| Compound | Symmetry | System | Theory | Remark | Result |
|---|---|---|---|---|---|
| uncovered (010) face of NiSi in the Pnma axis convention where b is the smallest lattice constant | - | etch step CCl4(g) → CCl2 (on 2 Ni) + 2 Cl (each on 1 Si), where the CCl2 is held only through its Cl, with no bond from its C to the surface (CCl4 breaking its C-Cl bond), 1.13 nm² cell | r2SCAN+rVV10 | a far lower form of the product probably exists; a structure isn't fully relaxed; the surface is metastable, as it has a lower form | zero-point energy correction to the reaction energy, from separated reactants to product -0.03 eV |
| amorphous Al$_2$O$_3$ with 7.2×10¹⁴ OH/cm² | - | butylamine adsorbed, 1.11 nm² cell | r2SCAN+rVV10 | one patch of a glass that a learned potential made; the slab has a lower form | nearest-neighbour distance from the molecule's N to surface Al 2.06 Å; net Bader charge on the adsorbed molecule 0.03 e |
| Ge(100)-(2×1), with one H on each dimer atom | - | band of the scissor of CH2 bonded to C and N (mixed with the antisymmetric deformation of CH3 bonded to C; 3 modes per cell) at the reacting site after the step Ge-H* + Hf(NEtMe)4 → Ge-Hf(NEtMe)3* + HNEtMe, 1.3 nm² cell | rev-vdW-DF2 | not checked against measurements; the product may have lower forms | IR band intensity per simulation cell (electric field along the surface normal) 1.5 km/mol |
| tetragonal polymorph of Hf$_{0.5}$Zr$_{0.5}$O$_2$ (P42/nmc) with 6.25% of its cation sites taken by Lu and 6.25% by Ta | - | stress-free, one quasi-random Hf14Zr14Lu2Ta2O64 cell | r2SCAN+rVV10 | - | volume per cation 33.39 Å3 |
| a-InGaZnO (In:Ga:Zn = 1:3:6) | - | O atom (bonded to 1 Ga and 3 Zn; 2.80 Å from the defect) at interstitial H (charge -1; as H on metal; nearest metals Ga at 1.6 Å, Zn at 2.1 Å, In at 2.7 Å, Zn at 3.2 Å and Ga at 3.3 Å) | HSE06 on r2SCAN geometries | such values missed their lab check; a learned potential made the glass; usually not the lowest form at this charge; includes a lasting rearrangement of the glass | nuclear quadrupole coupling constant C_Q of ¹⁷O 2.63 MHz |
| bare Ag(111) slab | - | surface Ag atom (bonded to 9 Ag; level with the surface's top heavy atom; one of 16 alike) | RPBE ΔSCF on r2SCAN+rVV10 geometries | - | Fermi-referenced Ag 3d5/2 XPS binding energy calibrated to a single measured peak 368.15 eV; Ag 3d5/2 CLS relative to the substrate component -0.17 eV |
| SiO$_2$ film on the Si(111) substrate | - | O atom (bonded to 2 Si at 1.59 to 1.78 Å with an angle of 120°; 2.3 Å from the defect's centre; 5.8 Å into the amorphous SiO2 from the interface) at interstitial H (charge -1; 6.0 Å into the amorphous SiO2 from the interface) in a stack | PBEsol ΔSCF on HSE06 geometries | atoms' shifts narrowly missed their lab check; one small model of the interface | ΔBE(O 1s) vs. the interior mean of defect-free amorphous SiO$_2$ -2.41 eV; O 1s ΔBE (initial-state part, ref. mean BE inside a-SiO$_2$ without the defect) -1.97 eV; final-state shift ΔE$_{FS}$(O 1s) vs. the mean line inside a-SiO$_2$ without the defect -0.44 eV |
| reaction HF + Sn(OH)$_3$(NHSn(OH)$_3$) → Sn(OH)$_3$(NH$_2$) + SnF(OH)$_3$ in aqueous solution | - | undissociated molecules at 1 mol/L in pure water, no explicit solvent | ωB97M-V/C-PCM//B3LYP-D4 | checked against only a few measurements | Δ$_r$G(25 °C) -39.3 kJ/mol |
| cubic Cu | Fm$\bar{3}$m, No. 225 | F-O pair (F on Cu's site and interstitial O), 108-site supercell | PBEsol on rescaled r2SCAN geometries | not checked against measurements; the interaction reaches far, so further shells and periodic images may matter | binding energy E$_b$ in the most energetically favorable arrangement identified (positive values indicate attraction) 0.737 eV |
| clean GaAs(001)-β2(2×4) | - | reaction AsH3(g) → AsH2* + H* (dissociative adsorption) at the two atoms of one dimer (bare As and bare As), the dimer is a top one, 2.55 nm² cell | r2SCAN+rVV10 | the adsorbed state is at another site | ZPE correction to the activation barrier, relative to the adsorbed state -0.09 eV; ZPE contribution to the adsorption energy of the precursor state before reaction 0.06 eV |
| TiF on Si-precovered (8.8 nm⁻²), Si-terminated C54-TiSi$_2$(111) | - | 1.36 nm² cell | r2SCAN+rVV10//rev-vdW-DF2 | the same calculation in rev-vdW-DF2 missed its lab check on clean surfaces | ΔE$_f$ (vs. Ti(s), HF(g), H$_2$(g)) -2.75 eV; change in adsorbate binding energy from the clean surface (positive = weakened, negative = strengthened) -0.24 eV |
| the second transition state in the aqueous cleavage of the Ge-Ge bond of Ge(GeH3)3-GeH3 (a cluster model of germanium) by HF2⁻ | - | 3 further explicit waters, etchant at 1 mol/L, direct path with no adduct; at this point: 2 H transfers | B3LYP-D4/C-PCM | - | length of the Ge–Ge bond to the leaving group 3.841 Å; imaginary frequency magnitude 1210 1/cm |
| gas-phase ion-pair dissociation e⁻ + ZrFCl → ZrF⁺ + Cl⁻ + e⁻ | - | - | r2SCAN-D4//ωB97X-D3(BJ) | not checked against measurements | minimum energy thermochemically required for the reaction at 0 K 8.43 eV |
| wet-etch reaction in which aqueous F⁻ breaks the Si-Si bond of silicon modeled as a SiH(SiH$_3$)(OH)-SiH$_3$ cluster | - | 3 further explicit waters, etchant at 1 mol/L, associative path | LC-ωPBE-D3(BJ)/SMD//B3LYP-D4 | this method missed its lab check; in ωB97M-V/SMD it lies below a neighboring minimum, so is no barrier from that side | Gibbs free energy change at 25 °C from the isolated reactants to the third transition state (transfer of hydrogen) 65.9 kJ/mol |
| gas-phase dissociative electron attachment e⁻ + SiMe2Br2 → SiMeBr2 + CH3⁻ | - | - | PBE0-D3(BJ)//ωB97X-D3(BJ) | not checked against measurements | minimum energy thermochemically required for the reaction at 0 K 3.82 eV |
| elementary step WOCl$_4$* + SiI$_3$* → WOCl$_3$* + SiClI$_3$* on Si-terminated tetragonal WSi$_2$(112) | - | - | optB88-vdW//rev-vdW-DF2 | this method puts whole depositions too far uphill; the surface itself rearranges; an adsorbate has partly split | ΔE of reaction with adsorbates at infinite separation 0.14 eV |